Calculated properties

Q: What does r2SCAN+rVV10 give for benzotriazole adsorbed on hydroxylated monoclinic HfO2(-111), with 2.3 terminal OH and 2.3 bridging OH per nm² (non-dissociative adsorption, θ = 0.76 nm⁻²)?
A: The shortest N-Hf bond length between adsorbate and surface is 2.42 Å, the shortest H-bond distance r(H···O), adsorbate N-H donor is 1.49 Å, the largest Δr(N–H) upon adsorption is 0.078 Å, the largest change in nitrogen-nitrogen bond length on adsorption is -0.024 Å and the largest Δr(C–N) upon adsorption is -0.013 Å.